Simulation summary

When GaCoRhNb (space group I$\bar{4}$m2, #119) is calculated with HSE06, the density of states within about 0.4 eV of the Fermi level is 0.160 states/eV per atom.
When neutral $\mathrm{V_{Y}}$ (13-fold site) in Y$_{8}$CTe$_{4}$Se$_{3}$ (space group R$\bar{3}$m, #166) (32 atoms per supercell) is calculated with PBEsol, the density of states within about 0.4 eV of the Fermi level is 0.329 states/eV per atom.